Co3Fe5 in No. 229 by r²SCAN → E_f -0.2 eV per atom
Cu6Si in No. 166 by r²SCAN → E_f 0.0 eV per atom
TaBi11Sr8O38 in No. 3 by r2SCANh → E_f -1.7 eV per atom
Mg4Ga8BO16 in P1, no spin by r²SCAN → E_f -2.2 eV per atom
Sr2CaIrO6 in P21/c by r²SCAN → E_f -2.4 eV per atom
Sn8(SCN)7(SeCN)F8 in Cm by HSE06+D3 → E_f -0.6 eV per atom
Ba3Mg8V(PO4)8 in P-3 by r2SCAN0 → E_f -3.0 eV per atom
Mg2Ir5SiB2 in P4/mbm by GGA-PBEsol → E_f -0.6 eV per atom
Al4Ag5 in No. 63 by r²SCAN → E_f 0.0 eV per atom
GaAl2N3 in Cm by HSE06+D3 → E_f -1.3 eV per atom
Cu7Ni5 in No. 65 by r²SCAN → E_f 0.0 eV per atom
Al4Nb2Sc in No. 139 by r²SCAN → E_f -0.4 eV per atom
WTiTlO5F in No. 46 by HSEsol → E_f -2.5 eV per atom
T2-Mo5SiB2 by r²SCAN → E_f -0.4 eV per atom
In3Li2SbO8 in No. 212 by r²SCAN → E_f -1.9 eV per atom
CoHf5Sb2 in No. 140 by r²SCAN → E_f -0.5 eV per atom